With PET-OMat-S (machine-learned potential), we obtain for monoclinic GeNiPdSi [P21/m] a softest optical mode frequency at q = 0 (negative if unstable) of 101.3 1/cm.
With PET-OMat-S (machine-learned potential), we obtain for TiNi2AuZn2 [P4mm] a softest optical mode frequency at q = 0 (negative if unstable) of 66.59 1/cm.
Calculations on trigonal Al3GaN3P [P3m1] with PBE yield a softest optical mode frequency at q = 0 (negative if unstable) of 100.6 1/cm.
With PBEsol, we obtain for Li2HCl [R-3m] a softest optical mode frequency at q = 0 (negative if unstable) of 219.4 1/cm.
Calculations on orthorhombic ordered Zr0.5Ti0.5Si [Pmn21] with PET-OMat-S (machine-learned potential) yield a softest optical mode frequency at q = 0 (negative if unstable) of 156.0 1/cm.
With PBEsol, we obtain for monoclinic RuCoSi4 (ruthenium cobalt silicide) [C2/m] a softest optical mode frequency at q = 0 (negative if unstable) of 124.3 1/cm.
Calculations on orthorhombic intermetallic Nb3V [Pmma] with PBEsol yield a softest optical mode frequency at q = 0 (negative if unstable) of 72.87 1/cm.
With PET-OMat-S (machine-learned potential), we obtain for orthorhombic TiCrO4 (titanium chromium oxide) [Cmmm] a softest optical mode frequency at q = 0 (negative if unstable) of -263.3 1/cm.